Computed values

zinc-blende BN(110)/CdTe(110) by r²SCAN+rVV10 => work of separation 0.28 J/m², shortest distance across 2.58 Å, interface dipole 0.56 eV
Cs(110)/FeAl₃Si₂(110) by r²SCAN+rVV10 => work of separation 0.95 J/m², shortest distance across 3.57 Å, contact potential -2.45 eV
I4/mmm WSi2(001) on R-3m CuRhO2(10-14) by r²SCAN+rVV10 with HSE06 band edges (remark: this method failed a lab check: a barrier's change between two metals on one substrate) => electron barrier 1.04 eV, hole barrier 1.25 eV
1L-MoSi₂N₄/1L-Mo₀.₇₅W₀.₂₅Te₂ by r²SCAN+rVV10 => binding energy 18.37 meV/Å², spacing 3.607 Å, interface dipole -0.149 eV
MgO(100) deposited on 6H SiC(101̄0) by r²SCAN+rVV10 with dielectric-dependent hybrid r²SCAN band edges (remark: this method missed its lab check) => valence offset (film less substrate) -2.49 eV, conduction offset (film less substrate) 3.01 eV
tetragonal YSi₂(103)/CoPt(001) by r²SCAN+rVV10 => work of separation 4.04 J/m², shortest distance across 2.34 Å, contact potential -0.94 eV
TiGa₃–Ga₂AsP(001) interface by r²SCAN with HSE06 band edges (remark: this method failed its lab check) => electron barrier 1.18 eV, hole barrier 0.62 eV
amorphous Si0.9P0.1O2.05 on SiGe by r²SCAN with hybrid band edges (remark: a learned potential made the glass; this method failed its lab check) => electron barrier 3.314 eV, hole barrier 5.525 eV
Y₃TaO₇(010)/SrN₂O₆(100) by r²SCAN+rVV10 => work of separation 0.66 J/m², shortest distance across 2.27 Å, interface dipole 0.26 eV
Ni(100)/MoO₃(100) by r²SCAN+rVV10 => shortest distance across 1.89 Å, interface dipole -1.45 eV
Si(111)–epitaxial Y₂O₃ interface by r²SCAN with dielectric-dependent hybrid r²SCAN band edges (remark: this method failed its lab check) => hole barrier 3.87 eV, photoemission threshold 2.80 eV
Nb(110) on SnO2(100) (rutile structure) by r²SCAN+rVV10 with HSE06 band edges (remark: the interface didn't stay intact) => electron barrier -0.85 eV
4H-SiC–a-Zr₀.₈Y₀.₂O₁.₉ interface by dielectric-dependent PBE0 (remark: a learned potential made the glass) => calculated insulator gap 5.593 eV
junction between In₀.₀₆₂₅Al₀.₀₆₂₅Ga₀.₈₇₅N and In₀.₁₈₇₅Al₀.₈₁₂₅N grown on GaN(0001) by HSE06 with spin–orbit coupling => electron barrier from the first layer into the second 0.422 eV, calculated first layer's gap 3.071 eV, calculated second layer's gap 3.668 eV
YZn(100)/InSiTe₃(0001) by r²SCAN+rVV10 with HSE06 band edges (remark: this method failed a lab check: a barrier's change between two metals on one substrate) => electron barrier 0.13 eV, hole barrier 0.74 eV
Cr₂AlC(0001)/ZnTe(110) by r²SCAN+rVV10 => shortest distance across 2.45 Å, interface dipole 0.54 eV
YH₂–α-Ga₂O₃(112̄0) interface by r²SCAN => interface energy -4.95 J/m²
PbZrO₃(011) deposited on BaGeO₃(001) by r²SCAN+rVV10 with HSE06 band edges => valence offset (film less substrate) 1.10 eV, conduction offset (film less substrate) -0.87 eV
amorphous Y0.7La0.3O1.09N0.27 on Si by r²SCAN (remark: a learned potential made the glass; this method failed its lab check) => insulator density 5.236 g/cm³, insulator's optical permittivity 4.436
RhIn–GaN(0001̄) interface by r²SCAN with HSE06 band edges (remark: this method failed its lab check) => electron barrier 1.76 eV, hole barrier 1.39 eV
B₂O₃(011̄1) deposited on InP(110) by r²SCAN+rVV10 with HSE06 band edges => valence offset (film less substrate) -3.75 eV, conduction offset (film less substrate) 3.38 eV
Pd₃Sn(110)/Cu₂GeSe₃(010) by r²SCAN+rVV10 with HSE06 band edges (remark: this method failed a lab check: a barrier's change between two metals on one substrate) => electron barrier -0.03 eV, hole barrier 0.51 eV
SrCl₂(111) deposited on LuTaO₄(010) by r²SCAN+rVV10 with HSE06 band edges => valence offset (film less substrate) 0.64 eV, conduction offset (film less substrate) 1.58 eV
YB₁₂(110)/NiMnSb(110) by r²SCAN+rVV10 => work of separation 2.98 J/m², shortest distance across 2.07 Å, contact potential 0.97 eV
junction between Ba₀.₅Ca₀.₅SnO₃ and BiGa₀.₅Lu₀.₅O₃ grown on PbZrO₃(001) by a dielectric-dependent hybrid with spin–orbit coupling => hole barrier from the first layer into the second -1.059 eV, calculated first layer's gap 3.672 eV, calculated second layer's gap 3.902 eV
Li₂S(110)/BaSrTi₂O₆(100) [perovskite (110)] by r²SCAN+rVV10 => work of separation 1.21 J/m², shortest distance across 1.98 Å, interface dipole 0.95 eV
MoSi₂–Si(100) interface, with segregated In by r²SCAN => interface energy 1.77 J/m²
YCu₂–CdTe(001) interface by r²SCAN => interface energy -0.66 J/m²
junction between In₀.₈₁₂₅Ga₀.₁₈₇₅As and In₀.₆₈₇₅Ga₀.₃₁₂₅As grown on In₀.₆₈₇₅Ga₀.₃₁₂₅As(001) by HSE06 with spin–orbit coupling => electron barrier from the first layer into the second 0.015 eV, hole barrier from the first layer into the second 0.033 eV, calculated first layer's gap 0.409 eV, calculated second layer's gap 0.457 eV
TiB–Si(110) interface by r²SCAN => interface energy 1.28 J/m²
PbTiO3/LaScO3 on NdScO3(001) by a dielectric-dependent hybrid with spin–orbit coupling (remark: this method failed a lab check: barrier for electrons) => electron barrier from the first layer into the second 2.720 eV
ThOSe(001)/BaO(100) by r²SCAN+rVV10 => work of separation 0.40 J/m², shortest distance across 3.75 Å, interface dipole 1.55 eV